{"compound": "rock-salt indium arsenide", "method": "DFT (LDA)", "density of states within about 0.2 eV of the Fermi level [states/eV per atom]": 0.550, "mean Fermi velocity [10⁵ m/s]": 8.929, "energy relative to the wurtzite structure [meV/atom]": 114.6}
{"compound": "hcp iridium", "space_group": "No. 194", "system": "-1% biaxial strain in the (0001) plane", "method": "AM05+SOC", "density of states within about 0.2 eV of the Fermi level [states/eV per atom]": 1.150}
{"compound": "copper(II) selenide", "space_group": "No. 129", "method": "r²SCAN+D3(BJ)", "density of states within about 0.2 eV of the Fermi level [states/eV per atom]": 0.667, "mean Fermi velocity [10⁵ m/s]": 4.594, "energy relative to the P63/mmc structure [meV/atom]": 48.76}
{"compound": "VMoB4", "space_group": "No. 47", "method": "DFT-PBE", "density of states within about 0.2 eV of the Fermi level [states/eV per atom]": 0.430}